Computed values

1. Ni$_{5}$AsTeSe (space group Cmcm, No. 63): LDA (remark: doubtful: it includes the strain energy of another functional's geometry) energy of mixing from Ni5AsTe2 and Ni5AsSe2 in the I4/mmm structure 0.622 meV/atom